Simulation summary

At the SevenNet-l3i5 (machine-learned potential) level, Si_Pt^{0} (11-fold site) in Pt6Ge2Si (#157) (pure-element reservoirs, 27-atom supercell) shows a ΔEf of 0.16 eV.

According to vdW-DF-cx, Ta_Mo^{0} (site 1 of 2) in TaMo3S8 (#187) (pure-element reservoirs, 36-atom supercell) (remark: doubtful: it includes the strain energy of another functional's geometry) has a ΔEf of -0.46 eV.

According to r²SCAN, V_Na^{0} in NaSi2N3 (#8) (pure-element reservoirs, 36-atom supercell) has a ΔEf of 3.27 eV.

According to GGA-PBE, a neutral N vacancy (site 1 of 4) in TaNb5N6 (Pmm2) (24-atom cell, from the pure elements) (remark: doubtful: it includes the strain energy of another functional's geometry) has a ΔEf of 4.55 eV.

At the DFT-LDA level, a neutral O vacancy (next to 2 Ti) in Pb2ZrTiO6 (Pm) (30-atom cell, from the pure elements) (remark: doubtful: it includes the strain energy of another functional's geometry) shows a ΔEf of 4.82 eV.

At the PET-MAD-S 1.6 (machine-learned potential) level, V_Al^{0} in SrAl2Si2 (#164) (pure-element reservoirs, 30-atom supercell) shows a ΔEf of 2.79 eV.

At the DFT-LDA level, V_In^{0} (4-fold site) in In2GaS4 (#156) (pure-element reservoirs, 28-atom supercell) (remark: doubtful: it includes the strain energy of another functional's geometry) shows a ΔEf of -0.53 eV.

According to r²SCAN, a neutral W vacancy (next to 6 Te) in WSTe (P-6m2) (36-atom cell, from the pure elements) (remark: doubtful: it includes the strain energy of another functional's geometry) has a ΔEf of 2.35 eV.